Computed values

We ran HSE on La4GeAs2Se in P2/m and found that its calculated E_gap is 0.00 eV.

When CuPtIrS4 in Imma is calculated with r²SCAN, the binding energy per atom relative to free atoms (SOC included) is 4.39 eV atom⁻¹.